Simulation summary

With HISS, we obtain for H_i point defect near the interface of a-Al₂O₃ on a-In₃GaZn₂O₈ (distance to interface 1 = 0.5 Å, in a-In₃GaZn₂O₈, CN(O) = 1 at q = +1, CN(In) = 1 and CN(Zn) = 1 at q = -1) (remark: one site in one model; a metastable level in HSE06; the same calculation in HSE06 missed its lab check) a transition level above valence band of amorphous In3GaZn2O8 (0/-1) of 1.92 eV.